| crystal | case | functional | remark | Gibbs free energy change for the reaction at 25 °C [kJ/mol] |
|---|---|---|---|---|
| aqueous reaction H3PO4 + Si(OH)3(OSiF2(OSi(OH)3)) → SiF2(OSi(OH)3)(OP(O)(OH)2) + Si(OH)4 | un-ionized molecules at 1 M in pure water, without explicit solvation | PBE0-D3(BJ)/SMD//B3LYP-D4 | checked against only a few measurements | 14.0 |